Simulation summary

crystal & symmetry & theory & refractive index at 589 nm for light polarized at 48° to a & refractive index at 589 nm for light polarized at 43° to a & principal refractive index at 589 nm (axis inclined 24° to c) \\
\hline
C24H28N2 & P-1 & r²SCAN+rVV10 shifted to the HSE06 gap & 1.60 & 2.07 & 2.19 \\